Simulation summary

Formula  Space group  Case  Theory  Remark  Result
Mg$_2$Cd$_2$ZnS$_5$  Imm2  -  HSE06  -  unit-cell parameter a 4.028 Å; unit-cell edge length b 4.029 Å; c 28.57 Å; mass density 3.575 g cm⁻³; average nearest-neighbour interatomic distance 2.446 Å; smallest interatomic separation 2.381 Å
Mn$_2$CoAl  F-43m  Pd$_{Co}$, 1 out of 8  r2SCAN+rVV10  doubtful: the run may have ended in a false, metastable or unconverged electronic or spin state  total magnetization of the cell 65 μ_B; maximum site-projected spin moment 3.740 μ_B